Simulation summary

A pair made of a substitutional Ge dopant and the C interstitial in c-Si (charge -1, spin 1/2, about Cs symmetry, nucleus: C with 3 Si at 1.76 to 1.80 Å, part of the defect, 1.76 Å from the atom with the most spin) was studied in PBEsol on HSE06 geometries, where its N↑ − N↓ in the atom's Voronoi cell equals 0.010 electrons.